## InSc₂Mg (Cmcm, #63), neutral missing scandium atom, 32-atom cell
r2SCAN results
mean outward shift of the defect site's first shell of neighbours: -0.074 Å
largest shift of a host atom: 0.231 Å

## ZnYAsO(112̄0) surface (R3̄m, #166), 7.8 Å film
HSE06 results
ionization potential: 4.5 eV

## ZnIn₂S₄ (indium zinc sulfide) (P4̄2m, #111)
LDA results
formation energy: -0.7 eV/atom

## Co₅Ta₄(100) surface (I4/mmm, #139), 12.0 Å film
MVS results
density of states within about 0.2 eV of the Fermi level: 0.859 states/eV per atom

## Cu₅MgO₈ (I4̄m2, #119), silver on the copper site (4-fold site), 1 in 10
N12 results
remark: not the ground state
density of states within about 0.4 eV of the Fermi level: 1.054 states/eV per atom
net spin moment of the cell: 0.001 μB
largest spin moment on one atom: 0.000 μB

## orthorhombic nickel monosilicide(001) surface (Pnma, #62), 11.0 Å film
LDA results
work function: 4.5 eV
expt.: NiSi (Pnma): work function = 4.7 eV

## NbZrCGe(112̄0) surface (P3̄m1, #164), 6.5 Å film
r2SCAN+rVV10 results
remark: doubtful: it includes the strain energy of another functional's geometry
surface energy: 2.4 J/m2

## AuBa₂O₄(001) surface (I4/mmm, #139), 19.3 Å film
PBEsol results
remark: doubtful
work function: 3.3 eV